First-principles data

o-MAX AlMo2TiC2, Pb_Mo, site fraction 1/16; r2SCAN+SOC; electronic density of states near the Fermi level (within about 0.4 eV): 0.447 states/eV per atom
WP2 [C2/m], Ag substituting for W, 6.25% Ag; r2SCAN+SOC; electronic density of states near the Fermi level (within about 0.4 eV): 0.326 states/eV per atom
Sn2Cu9Sb [C2/m], Ag_Cu (site 1 of 4), site fraction 1/36; PBEsol; electronic density of states near the Fermi level (within about 0.4 eV): 0.293 states/eV per atom
2H-niobium diselenide [P63/mmc], Ge_Se, site fraction 1/16; HISS (remark: doubtful: the cells may differ in a second way, such as a distortion that only some of them made, so their differences needn't come from the stated change); electronic density of states near the Fermi level (within about 0.4 eV): 0.358 states/eV per atom
AlNi3Co3Nb [Amm2], Ni_Al⁰, supercell of 32 atoms; SOGGA; electronic density of states near the Fermi level (within about 0.4 eV): 1.069 states/eV per atom; spin polarisation in the vicinity of the Fermi level: -35.50 %; total spin moment per cell: 11.95 μ_B; maximum site-projected spin moment: 0.993 μ_B
Sc8P3S4 [C2/m]; LDA; electronic density of states near the Fermi level (within about 0.4 eV): 0.426 states/eV per atom
Zr2MoRh [Fm-3m], neutral Mo-on-Rh antisite, 32-atom cell; optB86b-vdW (remark: doubtful); electronic density of states near the Fermi level (within about 0.4 eV): 0.888 states/eV per atom
Ag2Au [P-62m], Cu_Au (site 1 of 2), site fraction 1/9; PBEsol; electronic density of states near the Fermi level (within about 0.4 eV): 0.276 states/eV per atom
D019 Ir3Mo, Co_Mo, 25% Co doping; HSE06; electronic density of states near the Fermi level (within about 0.4 eV): 0.424 states/eV per atom; spin polarisation in the vicinity of the Fermi level: -5.02 %; total spin moment per cell: 3.89 μ_B; maximum site-projected spin moment: 2.581 μ_B
V6IrAu [Pm-3]; r2SCAN; electronic density of states near the Fermi level (within about 0.4 eV): 1.014 states/eV per atom; Hill-averaged shear modulus G_H: 107.4 GPa; Hill-averaged Young's modulus: 278.9 GPa; second-order elastic constant C11: 426.8 GPa; second-order elastic constant C12: 132.3 GPa; second-order elastic constant C44: 86.78 GPa
Co3Ir3MoW [P-6m2], V_Co⁰, supercell of 24 atoms; HSE06; electronic density of states near the Fermi level (within about 0.4 eV): 0.343 states/eV per atom; spin polarisation in the vicinity of the Fermi level: -8.89 %; maximum site-projected spin moment: 1.996 μ_B
Cu3Co3S8 [R-3m], Cu_Co⁰, supercell of 28 atoms; rVV10; electronic density of states near the Fermi level (within about 0.4 eV): 0.648 states/eV per atom